Simulation summary

| Compound | System | Method | Remark | Bond dissociation energy at 0 K [eV] |
|---|---|---|---|---|
| gas-phase dissociation ZnCl2(NCMe) → ZnCl(NCMe) + Cl | NCMe: acetonitrile | r2SCAN-D4//ωB97X-D3(BJ) | not checked against measurements | 4.55 |
| removal of one fluorine atom from an isolated SnF2Cl molecule to leave SnFCl | - | CCSD(T)//ωB97X-D3(BJ) | not checked against measurements | 2.73 |